formula  system  functional  remark  result
gaseous AlH(NHtBu)  name: (tert-butylamido)hydridoaluminium  ωB97M-V//ωB97X-D3(BJ)  -  change in the cation's energy on relaxing from the neutral's geometry -1.24 eV; change in the anion's energy on relaxing from the neutral's geometry -0.38 eV
gaseous Mo(EtCp)(CO)2(NO)  name: dicarbonyl(ethylcyclopentadienyl)(nitrosyl)molybdenum  ωB97M-V//ωB97X-D3(BJ)  -  change in the cation's energy on relaxing from the neutral's geometry -0.34 eV; change in the anion's energy on relaxing from the neutral's geometry -0.56 eV
gaseous SbEt3  name: triethylantimony  ωB97M-V//ωB97X-D3(BJ)  -  change in the cation's energy on relaxing from the neutral's geometry -0.48 eV
gaseous Ru(O)H  name: hydridooxoruthenium  ωB97M-V//ωB97X-D3(BJ)  a ground state's spin is unsure  change in the cation's energy on relaxing from the neutral's geometry -0.08 eV; change in the anion's energy on relaxing from the neutral's geometry -0.04 eV